[PBEsol on r2SCAN+rVV10 geometries] a free-standing (001) film of 4 cation layers cut from polar orthorhombic (Pca21) ZrO2, polar axis c, with 2 H2O taken up on each face per 27 Å² cell, faces named by its polarization as cut (remark: not checked against measurements; the film left that phase as it relaxed, and what it became depends on the search; sensitive to the arrangement of H): vacuum-level shift on going from the negatively to the positively polarised face = -0.02 eV